Calculated properties

At the r²SCAN level, H_i near the SiO2/4H-SiC interface, polar (0001) and (000-1) faces (1.2 Å into the amorphous SiO2 from interface 1, the Si face, (0001), of 4H-SiC against SiO2, bonded to 1 C at charge +2, bonded to 1 Si at charge -1) (remark: one site in one model; one charge is only metastable; includes a wider rearrangement of the stack; the same calculation in HSE06 missed its lab check) shows a (+2/+1) charge transition level above the VBM of 4H-SiC of -0.64 eV.